{"formula": "film of LaS(100) [Fm-3m] on La2O2Te(103) [I4/mmm]", "xc": "r2SCAN+rVV10", "remark": "this method failed a lab check: work of separation", "work of separation [J/m²]": 0.984}
{"formula": "Zr6CuO", "sg": "P-1", "xc": "r2SCAN", "density [g/cm³]": 6.77, "energy above competing phases [meV/atom]": 90, "cohesive energy [eV/atom]": 5.83, "states at Fermi level [per eV per atom]": 0.77}
{"formula": "Fm-3m Au(100) on I41/amd Mg2NF(001)", "xc": "r2SCAN+rVV10 with HSE06 band edges", "remark": "this method failed a lab check: a barrier's change between two metals on one substrate", "electron barrier [eV]": 2.25, "hole barrier [eV]": 1.42}
{"formula": "tetragonal AsIZn2", "sg": "No. 122", "xc": "HSE06 with spin-orbit coupling where it matters, at 300 K", "density-of-states mass of the holes in HSE06 [mₑ]": 0.45}
{"formula": "CaO2H2(0001) [P-3m1]/GaN(110) [F-43m]", "xc": "r2SCAN+rVV10 with HSE06 band edges", "valence offset (film less substrate) [eV]": -2.61, "conduction offset (film less substrate) [eV]": 0.532}
{"formula": "film of CuTe(001) [Pmmn] on LaPt2(100) [Fd-3m]", "xc": "r2SCAN+rVV10", "shortest distance across [Å]": 2.57, "contact potential [eV]": 2.46}
{"formula": "Ga2O3(0001) [R-3c]/SrMg2As2(0001) [P-3m1]", "xc": "r2SCAN+rVV10 with HSE06 band edges", "valence offset (film less substrate) [eV]": -3.65, "conduction offset (film less substrate) [eV]": -0.872}
{"formula": "I-42d CuInS2(101) on P-3m1 La2O3(0001)", "xc": "r2SCAN+rVV10 with HSE06 band edges", "valence offset (film less substrate) [eV]": 1.78, "conduction offset (film less substrate) [eV]": -2.30}
{"formula": "P63/mmc Er(10-11) on F-43m BeSe(110)", "xc": "r2SCAN+rVV10", "remark": "this method failed a lab check: work of separation", "work of separation [J/m²]": 1.49}
{"formula": "Cu2HgGeS4(110) [I-42m]/LaAlO3(11-20) [R-3c], fit 2", "xc": "r2SCAN+rVV10 with HSE06 band edges", "valence offset (film less substrate) [eV]": 1.44, "conduction offset (film less substrate) [eV]": -2.72}
{"formula": "GeO2(100) [P42/mnm]/InS(010) [Pnnm]", "xc": "r2SCAN+rVV10 with HSE06 band edges", "valence offset (film less substrate) [eV]": -2.07, "conduction offset (film less substrate) [eV]": -0.212}
{"formula": "film of BaAu2P4(001) [Fddd] on BaTiO3(110) [P4mm]", "xc": "r2SCAN+rVV10", "shortest distance across [Å]": 1.64}
{"formula": "Fm-3m CaF2(110) on R-3m Bi2Te2S(0001), fit 2", "xc": "r2SCAN+rVV10", "work of separation [J/m²]": 0.263, "shortest distance across [Å]": 3.29, "interface dipole [eV]": 0.145}
{"formula": "P63/mmc PtSb(10-11) on Fm-3m MnO(100)", "xc": "r2SCAN+rVV10 with HSE06 band edges", "remark": "this method failed a lab check: a barrier's change between two metals on one substrate", "electron barrier [eV]": 1.37, "hole barrier [eV]": 1.64}
{"formula": "rhombohedral GeInSe", "sg": "No. 166", "xc": "r2SCAN+rVV10", "formation energy [eV per atom]": -0.43}
{"formula": "AgTaF6(001) [P42/mcm]/Ba3SiO5(001) [I4/mcm]", "xc": "r2SCAN+rVV10 with HSE06 band edges", "valence offset (film less substrate) [eV]": -3.45, "conduction offset (film less substrate) [eV]": -3.19}